{"formula": "In5GaP3Sb3", "sg": "P3m1", "case": "+2.4% uniaxial strain along [0001], other dimensions held", "xc": "SG4", "elastic strain energy [meV/atom]": 5.126, "uniaxial stress σ (positive in tension) [GPa]": 2.380}
{"formula": "O4PdTc", "sg": "#14", "case": "+3% biaxial strain in the (001) plane, other dimensions held", "xc": "MACE-MPA-0 (machine-learned potential)", "elastic strain energy [meV/atom]": 19.91, "mean in-plane stress σ_∥ (positive = tensile) [GPa]": 8.499}